Computed values

[LDA] potassium tin hydride KSnH in Ama2, -1% biaxial strain parallel to (001): min. optical phonon freq. at Γ (imag. as negative) = 46.10 1/cm
[HSEsol] Ti-W compound Ti₄W in I4/m: density of states within about 0.2 eV of the Fermi energy = 1.117 states/eV per atom
[HSE06] Ti-Pt-Ni-Al compound Ti₂PtNiAl₂ in P6̄m2: density of states within about 0.2 eV of the Fermi energy = 0.535 states/eV per atom
[LDA (VWN)] Au in Fm-3m: density of states within about 0.4 eV of the Fermi energy = 0.327 states/eV per atom